Calculated properties

The reaction O-H* + Ta(NMe2)5 → O-Ta(NMe2)4* + HNMe2 (first ligand exchange) on hydroxylated m-HfO2(001) with 7.6 bridging OH groups per nm² (1.06 nm² simulation cell) was studied in ωB97M-V//r2SCAN+rVV10 (remark: r2SCAN+rVV10 missed its lab check on barriers; crowded by its periodic images), where its activation barrier (from the adsorbed state) equals 0.15 eV, its transition-state energy (relative to the separated reactants) equals -1.18 eV and its reverse barrier (from the adsorbed products) equals 0.23 eV. Within a mean-field microkinetic model on rev-vdW-DF2 (worse than guessing on published processes), thermal atomic layer deposition of MoSi2 on the Si-terminated (10-11) surface of hexagonal MoSi2 using MoCl5 followed by SiH2I2 (doses: 10 Pa for 2 s then 100 Pa for 10 s, with 5 s purges) (remark: this model missed its lab check; some by-products' volatility is assumed; saturation is unsure, as dense layers rebuild the surface; no growth of MoSi2, with solid MoCl2 favoured; that may be false, as this functional puts deposition too far uphill; not yet steady) is found to have a net Mo growth per cycle (100 °C) of 0.00 atoms/nm² and a net Si growth per cycle (100 °C) of 0.00 atoms/nm². the transition state of the gas-phase protolysis NbF5 + PH3 → Nb(PH2)F4 + HF (singlet path) was studied in ωB97X-D3(BJ), where its magnitude of the imaginary frequency equals 861 cm-1 and its total Hirshfeld charge on the first reactant's atoms equals -0.13 e. Within PBEsol ΔSCF on r2SCAN+rVV10 geometries, a C atom (in C2H5S; bonded to 3 H and C) of reacted EtSH (split into C2H5S (on Ti) and H (on Ti)) on adsorbate-free Ti (0001) facet (adsorbed at a surface density of 0.84 × 10¹⁴ per cm²) (remark: not checked against measurements; other products may be lower) is found to have a core-level C 1s binding-energy shift (relative to C bonded to 3 H and C in gaseous EtSH, after adding the adsorbate-free surface's work function) of -1.17 eV.